DFT results

In3AlAs4 in P-43m, Au on Al's site, an ordered alloy by r2SCAN+rVV10 → distance from the Au atom to its nearest neighbour, As (charge -1) 2.51 Å, displacement of the Au atom from the lattice site (charge -1) 0.04 Å, distance from the Au atom to its nearest neighbour, As (charge -2) 2.51 Å, displacement of the Au atom from the lattice site (charge -2) 0.03 Å